Calculated properties

reaction BrF5(g) → BrF4(g) + F(g) by B2GP-PLYP-D3(BJ)//ωB97X-D3(BJ) (remark: not checked against measurements) → bond dissociation energy at 0 K 2.30 eV
loss of one Rh atom from Rh(OH) to give OH in the gas phase by CCSD(T)//ωB97X-D3(BJ) (remark: not checked against measurements; a ground state's spin is unsure; an atom's spin-orbit lowering may be too small) → bond dissociation energy at 0 K 3.02 eV
gas-phase dissociation TiCpCl3 → TiCpCl2 + Cl by r²SCAN-D4//ωB97X-D3(BJ) (remark: not checked against measurements) → bond dissociation energy at 0 K 3.86 eV
reaction ZrHCl(g) → ZrH(g) + Cl(g) by B2GP-PLYP-D3(BJ)//ωB97X-D3(BJ) (remark: not checked against measurements; a ground state's spin is unsure) → bond dissociation energy at 0 K 5.31 eV
gas-phase dissociation TiCl3(OtBu) → TiCl2(OtBu) + Cl by PBE0-D3(BJ)//ωB97X-D3(BJ) (remark: not checked against measurements) → bond dissociation energy at 0 K 3.99 eV
reaction MnH(CO)2(g) → Mn(CO)2(g) + H(g) by r²SCAN-D4//ωB97X-D3(BJ) (remark: not checked against measurements; a ground state's spin is unsure) → bond dissociation energy at 0 K 1.95 eV
reaction CaH2(g) → CaH(g) + H(g) by B2GP-PLYP-D3(BJ)//ωB97X-D3(BJ) (remark: not checked against measurements) → bond dissociation energy at 0 K 2.40 eV
the gas-phase dissociation Ti(NMe2)(OH)2 → Ti(NMe2)(OH) + OH by ωB97M-V//ωB97X-D3(BJ) (remark: not checked against measurements) → bond dissociation energy at 0 K 5.27 eV
reaction OsO2(g) → OsO(g) + O(g) by B2GP-PLYP-D3(BJ)//ωB97X-D3(BJ) (remark: not checked against measurements; a ground state's spin is unsure; lacks the spin-orbit correction) → bond dissociation energy at 0 K 6.70 eV
gas-phase dissociation TeEt2 → TeEt + C2H5 by CCSD(T)//ωB97X-D3(BJ) (remark: not checked against measurements) → bond dissociation energy at 0 K 2.15 eV
reaction RuO2I2(g) → RuO2I(g) + I(g) by r²SCAN-D4//ωB97X-D3(BJ) (remark: not checked against measurements) → bond dissociation energy at 0 K 1.70 eV
gas-phase dissociation PH2(vinyl) → PH(vinyl) + H by r²SCAN-D4//ωB97X-D3(BJ) (remark: not checked against measurements) → bond dissociation energy at 0 K 3.02 eV
gas-phase dissociation MoEtCl3 → MoEtCl2 + Cl by CCSD(T)//ωB97X-D3(BJ) (remark: not checked against measurements) → bond dissociation energy at 0 K 3.73 eV
vapor-phase RuH(CO)2 splitting into neutral RuH(CO) and CO fragments by B2GP-PLYP-D3(BJ)//ωB97X-D3(BJ) (remark: not checked against measurements) → bond dissociation energy at 0 K 1.71 eV
gas-phase reaction (CuF)2 → 2 CuF by B2GP-PLYP-D3(BJ)//ωB97X-D3(BJ) (remark: not checked against measurements) → bond dissociation energy at 0 K 1.91 eV
vapor-phase Co(CO)2(NO)(N2) splitting into neutral Co(CO)2(N2) and NO fragments by PBE0-D3(BJ)//ωB97X-D3(BJ) (remark: not checked against measurements) → bond dissociation energy at 0 K 1.80 eV
gas-phase dissociation SnMe(NMe2)3 → SnMe(NMe2)2 + NMe2 by ωB97M-V//ωB97X-D3(BJ) (remark: not checked against measurements) → bond dissociation energy at 0 K 2.55 eV
gas-phase dissociation MgH(vinyl) → MgH + C2H3 by B2GP-PLYP-D3(BJ)//ωB97X-D3(BJ) (remark: not checked against measurements) → bond dissociation energy at 0 K 3.05 eV
reaction SiO(OH)2(g) → Si(OH)2(g) + O(g) by ωB97M-V//ωB97X-D3(BJ) (remark: not checked against measurements) → bond dissociation energy at 0 K 5.62 eV
gas-phase dissociation Hf(EtCp)(NMe2)3 → Hf(NMe2)3 + EtCp by PBE0-D3(BJ)//ωB97X-D3(BJ) (remark: not checked against measurements) → bond dissociation energy at 0 K 4.18 eV
gas-phase dissociation BMe(NMe2) → BMe + NMe2 by PBE0-D3(BJ)//ωB97X-D3(BJ) (remark: not checked against measurements) → bond dissociation energy at 0 K 4.33 eV
the gas-phase dissociation SiH(OEt)3 → SiH(OEt)2 + OEt by ωB97M-V//ωB97X-D3(BJ) (remark: not checked against measurements; a structure keeps a stray imaginary mode) → bond dissociation energy at 0 K 5.22 eV
reaction CaI2(g) → CaI(g) + I(g) by ωB97M-V//ωB97X-D3(BJ) (remark: not checked against measurements) → bond dissociation energy at 0 K 3.68 eV
gas-phase dissociation SeMe(SiH3) → Se(SiH3) + CH3 by r²SCAN-D4//ωB97X-D3(BJ) (remark: not checked against measurements) → bond dissociation energy at 0 K 2.45 eV
vapor-phase In(NCO)2 splitting into neutral In(NCO) and NCO fragments by ωB97M-V//ωB97X-D3(BJ) (remark: not checked against measurements) → bond dissociation energy at 0 K 1.69 eV
the gas-phase dissociation MeNH2 → CH3 + NH2, parent molecule: methylamine by r²SCAN-D4//ωB97X-D3(BJ) (remark: not checked against measurements) → bond dissociation energy at 0 K 3.23 eV
the gas-phase dissociation Co(CO)(NO)(SMe2) → Co(CO)(SMe2) + NO by B2GP-PLYP-D3(BJ)//ωB97X-D3(BJ) (remark: not checked against measurements; spin-contaminated; an electronic state is unsure) → bond dissociation energy at 0 K 2.26 eV
the gas-phase dissociation SiH2(NH2) → SiH(NH2) + H by r²SCAN-D4//ωB97X-D3(BJ) (remark: not checked against measurements) → bond dissociation energy at 0 K 2.40 eV
reaction FeBr2(CO)2(g) → FeBr(CO)2(g) + Br(g) by PBE0-D3(BJ)//ωB97X-D3(BJ) (remark: not checked against measurements; a ground state's spin is unsure) → bond dissociation energy at 0 K 2.71 eV
the gas-phase dissociation MoBr(CO)2 → MoBr(CO) + CO by B2GP-PLYP-D3(BJ)//ωB97X-D3(BJ) (remark: not checked against measurements; a ground state's spin is unsure) → bond dissociation energy at 0 K 1.46 eV
gas-phase dissociation SiMe3(NH2) → SiMe2(NH2) + CH3 by ωB97M-V//ωB97X-D3(BJ) (remark: not checked against measurements) → bond dissociation energy at 0 K 3.97 eV
reaction TaBr4(g) → TaBr3(g) + Br(g) by ωB97M-V//ωB97X-D3(BJ) (remark: not checked against measurements; a ground state's spin is unsure) → bond dissociation energy at 0 K 3.72 eV